Calculations on Zn2SiTe4 (I-42m) with mBEEF (remark: doubtful) yield a hole mass (harmonic mean over directions) of 0.466 m_e.